{"compound": "monoclinic V₂MoO₇", "space_group": "P2₁, No. 4", "method": "r²SCAN+U+rVV10", "formation energy per atom [eV atom⁻¹]": -2.2}